According to CHGNet 0.3.0 (machine-learned potential), Na$_{3}$MoO$_{3}$F$_{3}$ in #146 has a shear modulus (Hill average) of 16.18 GPa, a Young's modulus (Hill average) of 42.44 GPa, an elastic constant C11 of 62.13 GPa, an elastic constant C12 of 30.95 GPa, an elastic constant C13 of 25.11 GPa and an elastic constant C33 of 53.73 GPa.